Computed values

Calculations on Zn substituting for Fe in Mg2Fe3P (R-3m) (1 in 12) with PET-OMat-S (machine-learned potential) (remark: not the ground state) yield a ΔE_sub of 0.01 eV.
With DFT (PBEsol), we obtain for orthorhombic Au3Pd4(010) surface (Immm) (film 9.9 angstroms in thickness) an electronic density of states near the Fermi level (within about 0.2 eV) of 1.272 states/eV per atom.